DFT results

Crystal, Case, Theory, Remark, Result
rutile TiO2, "(101) film strained 50% of the way to the lattice of RhO2, space group P21/c, the ideal rutile cell's axes, single domain at 0 K and fixed strain", DFT (LDA), the same calculation in r2SCAN+rVV10 missed its lab check; undoped rutile TiO2 comes out much too soft, ΔD/(ε0 ΔE) normal to the film between E = ±1 MV/cm 224; P(1 MV/cm) − P(0) along the film normal 19.77 μC/cm2; out-of-plane energy storage density at 1 MV/cm 9.06 J/cm³
V/N co-substituted anatase TiO2 with 2 V on the Ti sublattice and 2 N on the O sublattice per 8 f.u., "lowest-energy configuration found, relaxed to zero stress, space group P21, parent anatase axes with a ≤ b, single domain at 0 K and constant strain", DFT (LDA), "the same calculation in r2SCAN+rVV10 missed its lab check; the cell is polar, so this may be a frozen ferroelectric's response", "b-axis relative permittivity between −1 and +1 MV/cm 43.0; field-induced polarization at 1 MV/cm along the b axis, for the stiffer field polarity 3.69 μC/cm2; volumetric capacitive energy density at 1 MV cm⁻¹ along b, for the field sign giving the smaller induced polarization 1.83 J/cm³; change in polarization on applying 1 MV/cm along the softer of the ±b directions 3.76 μC/cm2; energy stored per unit volume in a 1 MV/cm field along the softer of the ±b directions 1.88 J/cm³"
rutile TiO2 with 2 Ti replaced by Al and 1 oxygen vacancy in a supercell of 16 formula units, "lowest arrangement found, (110) film strained 50% of the way to the lattice of MoO2, space group Cm, the ideal rutile cell's axes a ≤ b, single domain at 0 K and fixed strain", DFT (PBEsol), "the same calculation in r2SCAN+rVV10 missed its lab check; the rutile cell can't hold a distortion that may lower it; for one orientation of the dopants; the cell is polar, so this may be a frozen ferroelectric's response; undoped rutile TiO2 comes out much too soft", ΔD/(ε0 ΔE) normal to the film between E = ±1 MV/cm 69.2; through-thickness polarization induced by a 1 MV/cm field (polarity with the weaker response) 6.03 μC/cm2; dielectric energy storage density under 1 MV/cm perpendicular to the film for the stiffer field sign 2.91 J/cm³
superlattice of alternating (001) layers of anatase TiO2 and SnO2, "1 and 1 cation planes in turn, stress-free, space group I-4m2, the ideal anatase cell's axes a ≤ b, single domain at 0 K and fixed strain", DFT (LDA), the same calculation in r2SCAN+rVV10 missed its lab check, "relative permittivity perpendicular to the layers, evaluated between ±1 MV/cm 13.3; electric-field-induced polarisation along the stacking direction at 1 MV/cm 1.09 μC/cm2; volumetric energy density on charging to 1 MV cm⁻¹ perpendicular to the layer planes 0.55 J/cm³"